Computed values

Ni<sub>4</sub>Ru<sub>3</sub>FeTi<sub>4</sub>Mg<sub>4</sub> (P-43m) was studied in SG4, where its D(E) averaged from about 0.4 eV below to about 0.4 eV above E<sub>F</sub> equals 0.490 states/eV per atom.
Fe<sub>6</sub>BSi<sub>2</sub> (P-62m) ((0001)-plane biaxial strain: +1.5%) was studied in HSE06, where its cell volume per atom equals 11.2 Å^3/atom.
Within PBEsol, AgNi2IO6 (R3) (-1% biaxial strain in the (0001) plane) (remark: not the ground state) is found to have a maximum site-projected spin moment of 1.544 Bohr magnetons, a strain energy of 1.782 meV/atom and a mean in-plane stress σ<sub>∥</sub> (positive = tensile) of -2.504 GPa.
Cu<sub>2</sub>Pd<sub>3</sub>Mg (P-3m1) (biaxially strained by +4.5% in the (10-10) plane, cell otherwise fixed) was studied in r²SCAN, where its D(E) averaged from about 0.2 eV below to about 0.2 eV above E<sub>F</sub> equals 0.212 states/eV per atom, its strain energy equals 51.21 meV/atom and its mean in-plane stress σ<sub>∥</sub> (positive = tensile) equals 11.72 GPa.
Within PBEsol+DMFT, Ru<sub>6</sub>Sc<sub>2</sub>B (Fm-3m) is found to have a maximum PM-phase persistent d-shell moment of 0.179 Bohr magnetons, a maximum equal-time d-shell moment of 1.527 Bohr magnetons and a quasiparticle mass renormalization of 1.200.
Within HSE06, InTi<sub>2</sub>N (R-3m) is found to have a second-order elastic constant C<sub>13</sub> of 90.59 GPa, a second-order elastic constant C<sub>33</sub> of 282.1 GPa, a second-order elastic constant C<sub>44</sub> of 82.20 GPa, a ν<sub>VRH</sub> of 0.246, a polycrystalline longitudinal sound velocity of 6.611 km/s and a speed of sound (shear waves, polycrystal) of 3.839 km/s.
Within LDA, SrSi<sub>6</sub> (P4/mmm) is found to have a D(E) averaged from about 0.2 eV below to about 0.2 eV above E<sub>F</sub> of 0.544 states/eV per atom.
N2Te3O (Cc) was studied in r²SCAN, where its calculated band gap equals 0.00 eV.